compound & symmetry & system & method & computed band gap [eV] \\
\hline
Mg$_5$ZnSe$_3$Te$_3$ & P3m1 & biaxially strained by +1.5% in the (11-20) plane & r2SCAN & 2.09 \\